Sr2HfZrO6 (P4/mmm)
functional: AM05
average electron effective mass: 0.48 m₀

Y3Sc2InN6 (Cm)
functional: RPBE
average electron effective mass: 0.34 m₀

CdMgW2O8 (P2)
functional: DFT (PBE)
remark: doubtful
average electron effective mass: 2.38 m₀

BeZn3S4 (P3m1), biaxial ε∥ = +2%, (11-20) plane
functional: DFT (PBEsol)
average electron effective mass: 0.20 m₀

GeSe, sheet, +1.5% biaxial strain in its plane
functional: r²SCAN+rVV10
average electron effective mass: 0.20 m₀

Sc2TaVO8 (I-4), -1.5% biaxial strain in the (001) plane
functional: DFT (PBEsol)
average electron effective mass: 3.25 m₀

Na2ZnSe2 (Ibam)
functional: DFT-LDA
average electron effective mass: 0.17 m₀

Cs2ScTlCl6 (Fm-3m), biaxial ε∥ = +1.6%, (001) plane
functional: DFT (PBE)
remark: doubtful
average electron effective mass: 1.82 m₀

SnGe3O8 (P2), +2% uniaxial strain along [001], other dimensions held
functional: DFT (PBEsol)
average electron effective mass: 0.18 m₀

Mg3H4O5 (P-3m1), +2% [1-100] uniaxial strain
functional: rev-vdW-DF2
average electron effective mass: 0.43 m₀

AlB3N4 (Imm2)
functional: DFT-LDA
remark: doubtful
average electron effective mass: 0.66 m₀

ZnGeTi2O6 (R3)
functional: DFT (PBEsol)
average electron effective mass: 1.71 m₀